Task: estimate the r2SCAN+rVV10 result for Pm-3m NbIr3(110) on Pnma LaScO3(100).
Answer: shortest distance across 1.94 Å and interface dipole 0.663 eV

Q: What does r2SCAN+rVV10 give for cubic nickel monoaluminide (110)/orthorhombic yttrium scandate (001)?
A: The shortest distance across is 1.83 Å and the interface dipole is 1.41 eV.